Calculated properties

- α-cristobalite SiO2(101) surface with 4.9 single silanol groups/nm², reaction O-Sn(NMe2)3* + H2O2 → O-Sn(NMe2)2(OOH)* + HNMe2 (co-reactant's ligand exchange; following O-H* + Sn(NMe2)4 → O-Sn(NMe2)3* + HNMe2; the grafted Sn is bonded to one O of the surface), 1.63 nm² cell: HSE06-D3(BJ)//r2SCAN+rVV10 with a ωB97M-V cluster correction (remark: not checked against measurements) energy change on reactant adsorption (adsorbed minus separated) -0.83 eV, ΔE_rxn (separated reactants → separated products) -0.23 eV, reaction energy ΔE_r before product desorption, referenced to the separated reactants -1.00 eV, volatile by-product desorption energy 0.77 eV